Calculated properties

We ran rVV10 on TiRe₃S₄Se₄ (space group P3m1) and found that its density of states within about 0.4 eV of the Fermi level is 0.840 states/eV per atom.
When L10 NiFe (space group P4/mmm) (-1.5% uniaxial strain along [100]) is calculated with LDA (remark: not the ground state), the density of states within about 0.4 eV of the Fermi level is 1.157 states/eV per atom and the largest spin moment on one atom is 2.505 μB. Experimentally, unstrained Fe0.5Ni0.5 (alloy, Fm-3m) has an ordered moment of 2.6 μB (for Fe, neutron diffraction and magnetometry).
When Mo₂SbTe₃ (space group P-3m1) is calculated with r²SCAN+rVV10, the density of states within about 0.4 eV of the Fermi level is 0.728 states/eV per atom.
We ran PBEsol on V₈Ga₄BC₃ (space group R3m) (+1.6% biaxial strain in (0001), no Poisson relaxation) and found that its density of states within about 0.4 eV of the Fermi level is 0.556 states/eV per atom, its energy relative to the unstrained cell is 7.080 meV/atom and its mean in-plane stress, positive in tension is 6.250 GPa.
We ran r²SCAN+rVV10 on Mg₄Ta₂Pd₃Pt₃ (space group P4/mmm) and found that its density of states within about 0.4 eV of the Fermi level is 0.413 states/eV per atom.
When Cs₃RbIr₂Cl₂Br₁₀ (space group Pmm2) (at 4 gigapascals) is calculated with LDA, the density of states within about 0.4 eV of the Fermi level is 0.731 states/eV per atom.
When MgCr₅S₈ (space group F-43m) is calculated with PBEsol, the density of states within about 0.4 eV of the Fermi level is 0.319 states/eV per atom, the spin polarisation near the Fermi level is 96.10 % and the largest spin moment on one atom is 3.116 μB.
When Ti₄NbMo₃Fe₄ (space group P2/m) is calculated with PBEsol, the density of states within about 0.4 eV of the Fermi level is 1.103 states/eV per atom.
We ran HSE06 on W₃GaC₂ (space group P6₃/mmc) and found that its density of states within about 0.4 eV of the Fermi level is 0.490 states/eV per atom.
We ran HSEsol on Co₂AlSi (space group Fm-3m) (AFM, alternating (110) planes) and found that its density of states within about 0.4 eV of the Fermi level is 0.323 states/eV per atom, its largest spin moment on one atom is 0.485 μB and its energy relative to the ferromagnetic start is 208.4 meV per Co atom.
We ran r²SCAN+rVV10 on SrPtAl₂ (space group P2₁/m) (lattice fixed to that of SrFeAl₂) and found that its density of states within about 0.4 eV of the Fermi level is 0.443 states/eV per atom.
We ran PBEsol on LaCe2Fe3Ge9 (space group Fmm2) (+1% biaxial strain in the (001) plane) and found that its density of states within about 0.4 eV of the Fermi level is 1.413 states/eV per atom, its energy relative to the unstrained cell is 2.239 meV/atom and its mean in-plane stress, positive in tension is 1.904 GPa.
We ran r2SCAN on Y₅Ge₂O₁₂ (space group C2/m) (-3.6% axial strain in the [100] direction) and found that its density of states within about 0.4 eV of the Fermi level is 0.674 states/eV per atom, its energy relative to the unstrained cell is 11.52 meV/atom and its uniaxial stress, positive in tension is -7.848 GPa.
We ran OFR2 on CaFeNiSi₂ (space group C2) and found that its density of states within about 0.4 eV of the Fermi level is 0.586 states/eV per atom.
We ran rev-vdW-DF2 on HfZrMoS₆ (space group P-31m) and found that its density of states within about 0.4 eV of the Fermi level is 0.414 states/eV per atom and its energy relative to the P312 order is -16.98 meV/atom.
When Cu8Sn3 (space group C2/m) (on the lattice of Ag8Sn3) is calculated with r2SCAN, the density of states within about 0.4 eV of the Fermi level is 0.302 states/eV per atom.